| Compound | Symmetry | Case | Theory | Remark | Substitutional energy [eV] |
|---|---|---|---|---|---|
| TiNb2Ru4Al | R-3m | Hg substituting for Al, 1 in 4 | rVV10 | doubtful: it includes the strain energy of another functional's geometry | 2.6 |
| Hf2Pt9Zn | No. 123 | Sc_{Hf}, 1/8 substitution | DFT (PBEsol) | - | 0.2 |
| Ca2BeN2 | I4/mmm | C substituting for N, 1 in 10 | AM05 | doubtful: it includes the strain energy of another functional's geometry | 3.9 |
| MgTaNi2 | No. 123 | Ti_{Ta}, 1/8 substitution | r2SCAN meta-GGA | - | -0.6 |